Simulation summary

Calculations on In2S2Se [R-3m] with LDA yield a hole mass (harmonic mean over directions) of 0.845 m_e.
With mBEEF, we obtain for a (10-10) film of La2Pd6Al (~10 Å thick, indexed on the ordered crystal's axes, outermost La replaced by Y) a density of states within about 0.2 eV of the Fermi level of 0.389 states/eV per atom.
Calculations on the (110) surface of Mg5Zn [P4/mmm] (4.5 Å film) with r2SCAN-L yield a density of states within about 0.2 eV of the Fermi level of 0.626 states/eV per atom.
With HSE06, we obtain for neutral hydrogen in an interstitial position in La4SnAsS2 [P2/m] (32-atom simulation cell, with respect to the elemental phases) (remark: doubtful: it includes the strain energy of another functional's geometry) a formation energy of -0.18 eV.
Calculations on a sheet of MoNCl3 [P-1] (1 layer) with HSE06 yield an electron affinity of 5.79 eV.
Calculations on a neutral O vacancy (6-fold site) in Ba3SrFe2O9 [P-3m1] (45-atom cell) with optB88-vdW (remark: not the ground state; doubtful: the moment doesn't fit the electron count, so bands are partly filled on this k-mesh) yield a net spin moment of the cell of 19.36 μB and a largest spin moment on one atom of 2.793 μB.
With HSE06, we obtain for a (11-20)-oriented LaTlSeTe surface [R3m] (film thickness 11.2 Å) a calculated band gap of 1.74 eV.
Calculations on CsK2InCl6 [R3] with DSH yield a calculated widest gap near the Fermi level of 7.796 eV and a calculated gap between filled and empty levels of 7.796 eV.
Calculations on a (110)-oriented TiV5 surface [C2/m] (film thickness 7.3 Å) with HSE06 yield a density of states within about 0.2 eV of the Fermi level of 0.695 states/eV per atom.
Calculations on Mg3SSe2 [Cc] with HSE06 yield a calculated widest gap near the Fermi level of 3.833 eV and a calculated gap between filled and empty levels of 3.833 eV.
Calculations on an indium substitutional on tin in SnGe5 [Cm] (substitution level 1/6) with HSE06 yield a calculated widest gap near the Fermi level of 0.209 eV and a calculated gap between filled and empty levels of 0.000 eV.
With PBEsol, we obtain for Sr2CoCuP2 [P-6m2] a density of states within about 0.2 eV of the Fermi level of 0.660 states/eV per atom, a spin polarisation near the Fermi level of -2.25 %, a shear modulus (Hill average) of 43.29 GPa, a Young's modulus (Hill average) of 109.7 GPa, an elastic constant C11 of 149.1 GPa and an elastic constant C12 of 54.11 GPa.